Relaxed structures from a DFT study of the aqueous half-reaction [Cu(C3H5O3)(H2O)4]⁺ + e⁻ ⇌ [Cu(C3H5O3)(H2O)2] + 2 H2O; ligand, in any protonation state: L-lactate

They can include metastable forms and fragments. Learned potentials proposed many of the starting structures.

A dissolved species (3 C, 1 Cu, 9 H and 5 O atoms, singlet), relaxed in B3LYP-D4 in a continuum of water:
18
pbc="F F F"
Cu 1.206 -1.403 1.114
O -1.637 2.472 -1.053
C -1.771 1.207 -0.414
C -2.565 0.241 -1.291
C -0.385 0.653 -0.062
O -0.37 -0.453 0.572
O 0.618 1.314 -0.412
H -2.304 1.347 0.545
H -2.023 0.029 -2.226
H -3.54 0.688 -1.54
H -2.745 -0.706 -0.761
O 2.891 0.016 0.26
O 2.432 -2.713 1.92
H -0.677 2.637 -1.119
H 3.343 0.469 0.989
H 2.158 0.625 -0.012
H 3.278 -2.809 1.451
H 2.093 -3.616 2.037

A dissolved species (3 C, 1 Cu, 7 H and 4 O atoms, singlet), relaxed in B3LYP-D4 in a continuum of water:
15
pbc="F F F"
Cu 0.43 -1.69 0.768
O 0.872 0.541 0.429
C -0.382 1.205 0.243
C -0.7 1.399 -1.239
C -1.484 0.378 0.924
O -1.258 -0.859 1.171
O -2.563 0.946 1.174
H -0.353 2.184 0.75
H 0.1 1.985 -1.718
H -0.781 0.425 -1.748
H -1.647 1.944 -1.358
O 1.943 -2.894 0.548
H 2.568 -2.648 -0.155
H 1.724 -3.827 0.389
H 1.531 0.911 -0.178

A dissolved species (3 C, 1 Cu, 9 H and 5 O atoms, singlet), relaxed in B3LYP-D4 in a continuum of water:
18
pbc="F F F"
Cu 1.281 -1.356 1.117
O -1.77 2.473 -0.842
C -1.833 1.169 -0.274
C -2.575 0.211 -1.203
C -0.418 0.673 0.049
O -0.342 -0.462 0.623
O 0.548 1.405 -0.264
H -2.37 1.227 0.691
H -2.702 -0.771 -0.726
H -2.024 0.081 -2.148
H -3.573 0.617 -1.429
O 2.887 0.232 0.412
O 2.555 -2.651 1.867
H -0.822 2.7 -0.887
H 2.121 0.768 0.081
H 3.34 -0.086 -0.384
H 3.428 -2.652 1.438
H 2.27 -3.58 1.879

A dissolved species (3 C, 1 Cu, 7 H and 4 O atoms, singlet), relaxed in B3LYP-D4 in a continuum of water:
15
pbc="F F F"
Cu 2.072 -1.333 -0.012
O -1.56 2.359 -0.152
C -1.295 1.091 0.44
C -2.426 0.109 0.141
C 0.063 0.571 -0.047
O 0.7 1.236 -0.88
O 0.442 -0.542 0.468
H -1.207 1.22 1.534
H -2.263 -0.842 0.67
H -3.382 0.535 0.481
H -2.492 -0.091 -0.94
O 3.707 -2.218 -0.501
H -0.8 2.545 -0.735
H 4.496 -1.65 -0.512
H 3.944 -2.989 0.043

A dissolved species (3 C, 1 Cu, 7 H and 4 O atoms, singlet), relaxed in B3LYP-D4 in a continuum of water:
15
pbc="F F F"
Cu 2.055 -1.377 0.029
O -1.553 2.352 -0.109
C -1.307 1.067 0.452
C -2.433 0.099 0.097
C 0.065 0.558 -0.01
O 0.74 1.261 -0.78
O 0.414 -0.584 0.461
H -1.246 1.163 1.553
H -2.29 -0.865 0.606
H -3.396 0.522 0.42
H -2.47 -0.073 -0.99
O 3.679 -2.322 -0.367
H -0.759 2.569 -0.635
H 4.2 -1.958 -1.104
H 4.301 -2.41 0.377

A dissolved species with 12 outer waters (3 C, 1 Cu, 33 H and 17 O atoms, singlet), relaxed in B3LYP-D4 in a continuum of water:
54
pbc="F F F"
Cu -0.964 -0.791 -0.093
O -4.554 2.922 1.111
C -4.356 1.513 1.09
C -5.46 0.826 0.289
C -2.965 1.19 0.539
O -2.653 -0.041 0.481
O -2.231 2.146 0.188
H -4.372 1.131 2.128
H -5.359 -0.267 0.35
H -5.419 1.13 -0.769
H -6.441 1.107 0.701
O 0.325 1.122 0.076
O 0.312 -2.178 -0.631
H -3.718 3.315 0.794
H -0.478 1.688 0.073
H 0.753 1.198 -0.814
H 1.102 -2.156 -0.02
H 0.692 -1.993 -1.53
O 1.601 -1.476 -2.887
H 1.361 -1.705 -3.797
H 1.587 -0.485 -2.824
O 3.931 -1.926 -1.466
H 4.598 -2.501 -1.871
H 3.175 -1.891 -2.098
O 2.504 -2.065 0.914
H 3.139 -2.146 0.167
H 2.565 -1.119 1.204
O 0.703 3.386 -3.408
H -0.208 3.199 -3.072
H 0.964 4.216 -2.982
O 1.718 1.127 -2.253
H 2.618 1.187 -1.848
H 1.515 1.978 -2.711
O -1.141 -3.973 1.161
H -0.803 -3.551 0.351
H -0.376 -3.901 1.781
O -1.792 2.63 -2.545
H -2.523 3.206 -2.814
H -1.939 2.466 -1.588
O 4.074 0.831 -0.854
H 4.168 -0.118 -1.086
H 3.649 0.815 0.033
O 1.135 -3.637 2.729
H 1.61 -4.456 2.936
H 1.718 -3.153 2.1
O 3.015 1.607 4.03
H 3.131 2.571 4.037
H 2.273 1.449 4.635
O 2.585 0.588 1.494
H 2.701 0.975 2.392
H 1.713 0.894 1.152
O -3.369 -2.401 1.908
H -3.234 -1.546 1.454
H -2.579 -2.935 1.667

A dissolved species with 12 outer waters (3 C, 1 Cu, 31 H and 16 O atoms, singlet), relaxed in B3LYP-D4 in a continuum of water:
51
pbc="F F F"
Cu -0.147 -3.12 0.613
O -2.419 0.841 2.975
C -2.495 -0.581 2.908
C -3.921 -0.984 2.559
C -1.454 -1.132 1.929
O -0.569 -0.372 1.48
O -1.542 -2.374 1.648
H -2.226 -1.007 3.894
H -4.033 -2.075 2.612
H -4.617 -0.529 3.278
H -4.186 -0.649 1.545
O 1.295 -3.936 -0.321
H -1.486 1.101 2.899
H 1.572 -3.434 -1.136
H 2.115 -3.909 0.254
O 1.095 1.876 1.478
H 0.725 2.298 0.668
H 0.508 1.106 1.616
O 0.073 2.742 -0.979
H -0.34 1.855 -1.128
H 0.876 2.731 -1.543
O 3.337 1.102 -0.004
H 3.056 1.457 -0.878
H 2.577 1.3 0.594
O -3.63 2.224 0.851
H -3.202 1.756 1.602
H -3.015 2.956 0.61
O -1.897 4.278 0.117
H -1.158 3.83 -0.36
H -2.307 4.86 -0.54
O 4.089 -1.42 -0.497
H 5.019 -1.342 -0.758
H 3.797 -0.492 -0.266
O -0.925 0.209 -1.241
H -1.915 0.24 -1.283
H -0.717 -0.102 -0.335
O 0.968 -0.184 -3.198
H 1.456 -0.996 -2.932
H 0.24 -0.104 -2.538
O 2.343 2.014 -2.439
H 2.862 2.399 -3.161
H 1.902 1.202 -2.812
O 2.335 -2.441 -2.308
H 3.048 -2.065 -1.728
H 2.795 -2.939 -3.002
O 3.49 -3.55 1.138
H 3.796 -2.766 0.618
H 4.198 -4.206 1.052
O -3.64 0.409 -1.161
H -3.688 1.1 -0.447
H -4.036 0.823 -1.943

A dissolved species with 12 outer waters (3 C, 1 Cu, 35 H and 18 O atoms, singlet), relaxed in B3LYP-D4 in a continuum of water:
57
pbc="F F F"
Cu 0.255 -0.531 0.349
O -1.777 3.547 -2.366
C -2.15 2.354 -1.678
C -3.077 1.505 -2.541
C -0.89 1.598 -1.249
O -1.07 0.512 -0.622
O 0.225 2.099 -1.535
H -2.672 2.632 -0.743
H -3.435 0.632 -1.977
H -2.555 1.156 -3.446
H -3.949 2.104 -2.842
O 2.259 0.282 -2.259
O 1.142 -2.22 0.839
H -0.799 3.576 -2.342
H 1.526 0.885 -2.008
H 1.83 -0.565 -2.529
H 2.109 -2.104 1.032
H 1.021 -2.908 0.134
O 0.771 0.914 1.997
H 1.324 0.478 2.687
H 1.343 1.587 1.548
O 3.633 -1.529 1.545
H 4.394 -2.128 1.552
H 3.85 -0.803 0.9
O -2.897 5.782 -1.182
H -2.483 5.009 -1.632
H -3.048 6.424 -1.892
O 0.43 -3.839 -1.149
H -0.561 -3.822 -1.038
H 0.682 -4.772 -1.216
O 3.949 0.499 -0.208
H 4.835 0.684 -0.555
H 3.372 0.33 -1.007
O -2.224 -3.674 -0.788
H -2.512 -2.791 -0.429
H -2.731 -3.791 -1.605
O -2.413 -1.04 2.897
H -1.543 -1.456 3.103
H -2.225 -0.076 2.827
O 1.054 -2.031 -3.126
H 1.564 -2.477 -3.819
H 0.863 -2.73 -2.455
O -3.035 -1.291 0.217
H -2.828 -1.265 1.184
H -2.484 -0.576 -0.164
O 2.206 2.611 0.436
H 2.925 1.973 0.228
H 1.555 2.483 -0.286
O 2.268 -0.58 3.734
H 2.892 -0.935 3.056
H 2.817 -0.203 4.437
O 0.025 -2.305 3.407
H 0.335 -2.45 2.488
H 0.712 -1.705 3.761
O -1.803 1.666 2.455
H -2.156 1.814 1.564
H -0.847 1.46 2.308
